Compound & Symmetry & System & Functional & Remark & Result \\
\hline
LiSbS2 & C2/c, no. 15 & free holes & r2SCAN with spin–orbit coupling & The undoped crystal's own electrons and holes change the coefficient by 10 μV/K or more up to 10¹⁸ per cm³ at 600 K and up to 10¹⁹ at 900 K, and the second set's often at heavier doping and lower temperature too. Those values hang on the gap, and on giving electrons and holes the same relaxation time. r2SCAN usually makes a gap too narrow. HSE06 gives these bands a gap of 0.92 eV & maximum PF/τ at 300 K 2.5 ×10¹⁰ W/(m K² s); maximum PF/τ at 600 K 7.7 ×10¹⁰ W/(m K² s); maximum PF/τ at 900 K 19 ×10¹⁰ W/(m K² s) \\
Ti3CAs & Cmcm, no. 63 & - & r2SCAN meta-GGA & - & room-temperature resistivity 34 μΩ-cm \\
PdPtF6 & P21/c, no. 14 & T/K = 300 & r2SCAN meta-GGA & - & κ_lat 7.6 W/mK; lattice thermal conductivity κ_l in the absence of isotopic disorder 7.6 W/mK; κ_ph with boundary scattering for 100 nm grains 5.5 W/mK; phonon thermal diffusivity 3.0 mm²/s; C_V 2.53 MJ/(m³ K); anharmonic phonon line width in % of frequency (heat-capacity-weighted average) 3.5 \\
divanadium trioxide & P-1, no. 2 & - & r2SCAN+U & - & F_vib(50 K) 71 meV per atom; F_vib(100 K) 71 meV per atom; F_vib(200 K) 65 meV per atom; F_vib(298 K) 52 meV per atom; F_vib(600 K) -23 meV per atom; F_vib(1000 K) -177 meV per atom \\
La2NiCoO6 & R-3, no. 148 & - & r2SCAN+U & - & square root of the per-axis mean-square displacement (MSD) of La at 0 K 0.033 Å; square root of the per-axis mean-square displacement (MSD) of Ni at 0 K 0.036 Å; square root of the per-axis mean-square displacement (MSD) of Co at 0 K 0.033 Å; square root of the per-axis mean-square displacement (MSD) of O at 0 K 0.059 Å \\
cubic perovskite silver metaniobate & - & free holes & r2SCAN with spin–orbit coupling & - & maximum PF/τ at 300 K 31 ×10¹⁰ W/(m K² s); maximum PF/τ at 600 K 68 ×10¹⁰ W/(m K² s); maximum PF/τ at 900 K 78 ×10¹⁰ W/(m K² s) \\
CdCl2-type cadmium dibromide & R-3m, no. 166 & conduction electrons & r2SCAN with spin–orbit coupling & - & 900 K Seebeck coefficient when doped to 1e+18 carriers per cubic centimeter -485 uV/K; 900 K Seebeck coefficient when doped to 1e+19 carriers per cubic centimeter -290 uV/K; 900 K Seebeck coefficient when doped to 1e+20 carriers per cubic centimeter -129 uV/K \\
M'-fergusonite holmium orthotantalate & - & - & r2SCAN meta-GGA & - & F_vib(50 K) 67 meV per atom; F_vib(100 K) 66 meV per atom; F_vib(200 K) 56 meV per atom; F_vib(298 K) 39 meV per atom; F_vib(600 K) -49 meV per atom; F_vib(1000 K) -220 meV per atom \\
BaVO3Cl & Pnma, no. 62 & conduction electrons & HSE06 with spin–orbit coupling & - & maximum PF/τ at 300 K 6.5 ×10¹⁰ W/(m K² s); maximum PF/τ at 600 K 9.2 ×10¹⁰ W/(m K² s); maximum PF/τ at 900 K 8.8 ×10¹⁰ W/(m K² s) \\
Y4N2SeS2 & C2/m, no. 12 & free holes & r2SCAN with spin–orbit coupling & - & 600 K Seebeck coefficient when doped to 1e+18 carriers per cubic centimeter 592 uV/K; 600 K Seebeck coefficient when doped to 1e+19 carriers per cubic centimeter 394 uV/K; 600 K Seebeck coefficient when doped to 1e+20 carriers per cubic centimeter 206 uV/K; 600 K Seebeck coefficient when doped to 1e+21 carriers per cubic centimeter 58 uV/K \\
MgGe(BO3)2 & R-3, no. 148 & T/K = 600 & r2SCAN meta-GGA & - & phonon frequency below which 50% of the heat is carried for a grain size of 100 nm 149 cm⁻¹; phonon frequency below which 90% of the heat is carried for a grain size of 100 nm 357 cm⁻¹ \\
NaMn(SCN)3·3H2O & P-3, no. 147 & - & r2SCAN+rVV10 & without LO-TO splitting & ω_max(Γ) 3699 cm⁻¹ \\